DFT results

ωB97M-V/SMD//B3LYP-D4 run on third intermediate in the aqueous cleavage of the Si-Si bond of SiH3-SiH3 (a cluster model of silicon) by F⁻, 1 further explicit water, etchant at 1 mol/L, associative path; at this point: with the bond broken and a new group on the center finished: intrinsic atomic orbital charge on the central Si = 1.06 e, intrinsic atomic orbital charge on the leaving Si = -0.27 e
ωB97M-V/SMD//B3LYP-D4 run on fourth transition state in the aqueous cleavage of the Si-H bond of SiH2(NH2)-H (a cluster model of hydrogen-rich nitride or polysilazane) by HF2⁻, 3 further explicit waters, etchant at 1 mol/L, associative path; at this point: H transfer finished: intrinsic atomic orbital charge on the central Si = 1.40 e, intrinsic atomic orbital charge on the leaving H = -0.47 e
ωB97M-V/SMD//B3LYP-D4 run on second transition state in the aqueous cleavage of the Si-Si bond of SiH2-Si on an edge of a ten-atom cage cut from silicon and capped with H, as on a (100) face (a cluster model of silicon) by NH2O⁻, 3 further explicit waters, etchant at 1 mol/L, associative path; at this point: Si-Si breaks finished: intrinsic atomic orbital charge on the central Si = 0.85 e, intrinsic atomic orbital charge on the leaving Si = -0.41 e
ωB97M-V/SMD//B3LYP-D4 run on third intermediate in the aqueous cleavage of the Si-Si bond of Si(NH2)3-SiH3 (a cluster model of silicon-rich nitride) by HF2⁻, 3 further explicit waters, etchant at 1 mol/L, associative path; at this point: with the bond broken and a new group on the center finished: intrinsic atomic orbital charge on the central Si = 1.86 e, intrinsic atomic orbital charge on the leaving Si = -0.32 e
ωB97M-V/SMD//B3LYP-D4 run on fifth transition state in the aqueous cleavage of the Si-Ge bond of SiF3-Ge(SiH3)3 (a cluster model of SiGe) by OH⁻, 3 further explicit waters, etchant at 1 mol/L, associative path; at this point: H transfer finished: intrinsic atomic orbital charge on the central Si = 2.00 e, intrinsic atomic orbital charge on the leaving Ge = -0.46 e
ωB97M-V/SMD//B3LYP-D4 run on second intermediate of Si-Si bond cleavage by F⁻ in water, computed on the Si(OH)3-Si(SiH3)3 cluster model of silicon, 3 further explicit waters, etchant at 1 mol/L, associative path; at this point: with the bond broken and a new group on the center finished: intrinsic atomic orbital charge on the central Si = 1.98 e, intrinsic atomic orbital charge on the leaving Si = -0.51 e, Si-F Wiberg bond order (new bond) = 0.62
ωB97M-V/SMD//B3LYP-D4 run on the second intermediate in the aqueous cleavage of the Si-Si bond of SiH(OH)-Si on an edge of a ten-atom cage cut from silicon and capped with H, as on a (100) face (a cluster model of silicon) by F⁻ with NH4⁺, 3 further explicit waters, etchant at 1 mol/L, its parts already together, associative path; at this point: with the bond broken and a new group on the center finished: intrinsic atomic orbital charge on the central Si = 1.29 e, intrinsic atomic orbital charge on the leaving Si = -0.38 e, Si-F Wiberg bond order (new bond) = 0.60
ωB97M-V/SMD//B3LYP-D4 run on intermediate, Si-Ge cleavage in SiH2(GeH3)-GeH3 by H2O (aq), cluster model of SiGe, 2 further explicit waters, in pure water, direct path with no adduct; at this point: with the bond broken and a new group on the center finished: intrinsic atomic orbital charge on the central Si = 0.87 e, intrinsic atomic orbital charge on the leaving Ge = -0.34 e, Si-O Wiberg bond order (new bond) = 0.71
ωB97M-V/SMD//B3LYP-D4 run on third transition state in the aqueous cleavage of the Si-As bond of SiF3-AsH2 (a cluster model of arsenic-doped silicon) by OH⁻, 3 further explicit waters, etchant at 1 mol/L, associative path; at this point: H transfer finished: intrinsic atomic orbital charge on the central Si = 2.10 e, intrinsic atomic orbital charge on the leaving As = -0.71 e
ωB97M-V/SMD//B3LYP-D4 run on fourth intermediate in the aqueous cleavage of the Si-H bond of SiH2(NH2)-H (a cluster model of hydrogen-rich nitride or polysilazane) by OH⁻, 3 further explicit waters, etchant at 1 mol/L, associative path; at this point: with the bond broken and a new group on the center finished: intrinsic atomic orbital charge on the central Si = 1.34 e, intrinsic atomic orbital charge on the leaving H = -0.58 e
ωB97M-V/SMD//B3LYP-D4 run on second intermediate in the aqueous cleavage of the Si-Si bond of SiH(OSiH3)(SiH3)-SiH3 (a cluster model of silicon's native oxide) by HF2⁻ with NH4⁺, 3 further explicit waters, etchant at 1 mol/L, its parts already together, associative path; at this point: with the bond broken and a new group on the center finished: intrinsic atomic orbital charge on the central Si = 1.27 e, intrinsic atomic orbital charge on the leaving Si = -0.27 e, Si-F Wiberg bond order (new bond) = 0.59
ωB97M-V/SMD//B3LYP-D4 run on fourth transition state in the aqueous cleavage of the Si-Si bond of SiF3-SiF3 (a cluster model of silicon) by HF2⁻, 3 further explicit waters, etchant at 1 mol/L, associative path; at this point: 2 H transfers finished: intrinsic atomic orbital charge on the central Si = 2.10 e, intrinsic atomic orbital charge on the leaving Si = 1.24 e